DFT results

PtTiSe₃Te [P3m1], Se_Te⁰ defect, 24-site supercell by PBEsol+DMFT → maximum long-time d-shell magnetic moment in the paramagnetic phase 0.168 μ_B, instantaneous d-shell moment (maximum over sites) 1.468 μ_B